[r2SCAN meta-GGA] rhombohedral Pa-Ni compound PaNi3 (R-3m): ΔH_f = -0.38 eV atom⁻¹
[r2SCAN meta-GGA] Pd48CuP15 (Cm), no spin: ΔH_f = -0.48 eV atom⁻¹
[r2SCAN meta-GGA] tetragonal iron tantalum oxide FeTa2O6 (P42/mnm): ΔH_f = -2.74 eV atom⁻¹
[r2SCAN+rVV10] monoclinic CuTeSeCl (P21/c): ΔH_f = -0.40 eV atom⁻¹
[r2SCAN meta-GGA] tetragonal copper magnesium tin telluride Cu2MgSnTe4 (I-4): ΔH_f = -0.38 eV atom⁻¹
[r2SCAN+rVV10] monoclinic Sc3Se2S2 (C2/m): ΔH_f = -2.12 eV atom⁻¹
[r2SCAN meta-GGA] orthorhombic calcium nickel platinum phosphide Ca2NiPtP2 (Pmc21): ΔH_f = -1.15 eV atom⁻¹
[r2SCAN meta-GGA] cubic hafnium ruthenium boride HfRu3B (Pm-3m): ΔH_f = -0.52 eV atom⁻¹
[r2SCAN+rVV10] trigonal Bi8SnGe7Se20 (P3m1): ΔH_f = -0.33 eV atom⁻¹
[r2SCAN meta-GGA] CoPt5 (P4/mmm): ΔH_f = -0.07 eV atom⁻¹
[r2SCAN meta-GGA] LaPt2Al2 (Cmme), no spin: ΔH_f = -1.21 eV atom⁻¹
[r2SCAN+rVV10] rhombohedral thallium dysprosium sulfide TlDyS2 (R-3m): ΔH_f = -1.74 eV atom⁻¹
[r2SCAN+rVV10] tetragonal magnesium cadmium zinc telluride MgCdZn2Te4 (I-4): ΔH_f = -0.64 eV atom⁻¹
[HSE06 hybrid DFT] tetragonal strontium indium oxide Sr3In2O6 (I4/mmm): ΔH_f = -2.21 eV atom⁻¹
[DFT (PBEsol)] ScCo2Ga3 (P6/mmm): ΔH_f = -0.46 eV atom⁻¹
[r2SCAN+rVV10] cubic lithium palladium germanide Li2PdGe (F-43m): ΔH_f = -0.54 eV atom⁻¹
[r2SCAN meta-GGA] orthorhombic silver zinc gallium fluoride Ag2ZnGaF7 (Imma): ΔH_f = -2.21 eV atom⁻¹
[r2SCAN meta-GGA] tetragonal Zr8SnSi7O32 (I-4): ΔH_f = -3.26 eV atom⁻¹
[r2SCAN meta-GGA] tetragonal Sc-Mn-Pt compound ScMnPt6 (P4/mmm): ΔH_f = -0.81 eV atom⁻¹
[r2SCAN meta-GGA] Fe3Co4Ge (Im-3m): ΔH_f = -0.20 eV atom⁻¹
[r2SCAN meta-GGA] monoclinic zirconium cobalt phosphide Zr2CoP (P21/m): ΔH_f = -0.96 eV atom⁻¹
[r2SCAN meta-GGA] monoclinic hafnium molybdenum nitride Hf5MoN6 (C2/m): ΔH_f = -1.64 eV atom⁻¹
[r2SCAN meta-GGA] tetragonal Ti2GeO6 (P42/mnm): ΔH_f = -2.79 eV atom⁻¹
[r2SCAN meta-GGA] orthorhombic yttrium tungsten silicide Y2W3Si4 (Pnma): ΔH_f = -0.54 eV atom⁻¹
[r2SCAN+rVV10] orthorhombic holmium cobalt oxide Ho3CoO6 (Cmc21): ΔH_f = -3.29 eV atom⁻¹
[r2SCAN+rVV10] monoclinic samarium bismuth oxide SmBiO4 (C2/c): ΔH_f = -2.23 eV atom⁻¹
[r2SCAN meta-GGA] hexagonal gadolinium rhodium telluride GdRhTe (P63mc): ΔH_f = -1.11 eV atom⁻¹
[HSE06 hybrid DFT] monoclinic Cu2ZnSnTe2Se2 (C2): ΔH_f = -0.43 eV atom⁻¹
[HSE06 hybrid DFT] triclinic manganese palladium chromium oxide Mn16PdCr7O32 (P-1): ΔH_f = -2.03 eV atom⁻¹
[r2SCAN+rVV10] tetragonal sodium thallium telluride NaTlTe (P4/nmm): ΔH_f = -0.69 eV atom⁻¹
[r2SCAN+rVV10] triclinic mercury aluminum iodide HgAlI4 (P-1): ΔH_f = -0.61 eV atom⁻¹
[r2SCAN meta-GGA] triclinic zirconium tin oxide Zr3SnO8 (P-1): ΔH_f = -3.23 eV atom⁻¹